DFT results

Q: What does harmonic transition-state theory on optB88-vdW//rev-vdW-DF2 give for the decomposition of surface-bound N$_{2}$H$_{4}$ to 2 surface-bound NH$_{2}$ fragments on the Mo(111) facet (remark: the same calculation in rev-vdW-DF2 missed its lab check on barriers)?
A: The log10 of the forward rate constant in s⁻¹ at 200 °C is 11.6, the log10 of the forward rate constant in s⁻¹ at 300 °C is 11.9, the log10 of the forward rate constant in s⁻¹ at 400 °C is 12.2, the log10 of the reverse rate coefficient in s⁻¹ per surface site at 300 °C, for unit coverages of the reacting species is -14.9 and the common logarithm of the reaction probability per molecule striking the surface from the gas at 300 °C is 0.0.

Task: estimate the harmonic transition-state theory on rev-vdW-DF2 result for the reaction CH2CHCH2* → CH2CHCH* + H* on Rh(211) (remark: this method missed its lab check on barriers).
Answer: log10 of the forward rate constant in s⁻¹ at 200 °C 6.4, log10 of the forward rate constant in s⁻¹ at 300 °C 7.4, log10 of the forward rate constant in s⁻¹ at 400 °C 8.2 and log10 of the reverse rate coefficient in s⁻¹ per surface site at 300 °C, for unit coverages of the reacting species 9.1